Computed values

Formula & Symmetry & Theory & Result \\
\hline
FePdPt2O6 & Cmmm, No. 65 & r²SCAN+U & calculated band gap 0.9 eV \\
MgIrSb & F-43m, No. 216 & r²SCAN & net magnetic moment 0.0 μB/atom \\